First-principles data

We ran PBEsol+SOC on PtPdCu2 in Fm-3m and found that its D(E) averaged from about 0.2 eV below to about 0.2 eV above E_F is 1.080 states/eV per atom.

When SnTiGe2Te2 in P4mm (+2.4% uniaxial strain along [001], other dimensions held) is calculated with rev-vdW-DF2, the D(E) averaged from about 0.2 eV below to about 0.2 eV above E_F is 0.488 states/eV per atom, the strain energy E_s is 3.632 meV/atom and the uniaxial normal stress (compression negative) is 2.038 GPa.

We ran PBEsol on Ir3Ti2Mg in P4/mmm and found that its D(E) averaged from about 0.2 eV below to about 0.2 eV above E_F is 0.562 states/eV per atom, its isotropic shear modulus μ (Hill approximation) is 90.76 GPa, its Hill-averaged Young's modulus is 233.5 GPa, its elastic stiffness coefficient c11 is 344.1 GPa, its elastic stiffness coefficient c12 is 106.4 GPa and its elastic stiffness coefficient c13 is 137.9 GPa.

When MgLaScCd in F-43m is calculated with HSE06, the D(E) averaged from about 0.2 eV below to about 0.2 eV above E_F is 0.858 states/eV per atom, the Fermi velocity averaged over the Fermi surface is 3.154 10⁵ m/s, the isotropic shear modulus μ (Hill approximation) is 26.40 GPa, the Hill-averaged Young's modulus is 67.22 GPa, the elastic stiffness coefficient c11 is 66.51 GPa and the elastic stiffness coefficient c12 is 40.84 GPa.